We ran DFT (r2SCAN) on orthorhombic LaAuCu2 in Cmcm and found that its heat of formation is -0.41 eV/atom.
When Y3PdPtCd4 in Cm is calculated with PET-OMAD-S (machine-learned potential), the heat of formation is -0.61 eV/atom.
When CdSiN2 in Pna21 is calculated with DFT (r2SCAN), the heat of formation is -0.73 eV/atom.
We ran rVV10 on AsS2 in P21 and found that its heat of formation is -0.22 eV/atom.
When orthorhombic Zr4Ru3Rh in Amm2 is calculated with PET-OMAD-S (machine-learned potential), the heat of formation is -0.58 eV/atom.
We ran MACE-MPA-0 (machine-learned potential) on CuAuLi8 in I41/a and found that its heat of formation is -0.16 eV/atom.
When monoclinic Zr4S5SeTe2 in Pm is calculated with rVV10, the heat of formation is -1.43 eV/atom.
We ran rVV10 on rhombohedral SnGe3Pb5C in R3m and found that its heat of formation is 0.46 eV/atom.
When rhombohedral ScPdCu3Ni in R3m is calculated with DFT-PBEsol, the heat of formation is -0.37 eV/atom.
We ran r²SCAN+rVV10 on orthorhombic CoTeMoO6 in P2_12_12 (remark: not the ground state) and found that its heat of formation is -1.60 eV/atom.
When rhombohedral Co2PtNi2 in R-3m is calculated with DFT (r2SCAN), the heat of formation is 0.04 eV/atom.
When tetragonal Ti2IrGe2 in P4/mnc is calculated with r²SCAN+SOC (remark: doubtful: it includes the strain energy of another functional's geometry), the heat of formation is -0.67 eV/atom.